First-principles data

## Ni4Au [R-3m, rhombohedral], at 4 GPa
HSE06 results
remark: doubtful: the cell isn't fully relaxed
volume: 13 Å³/atom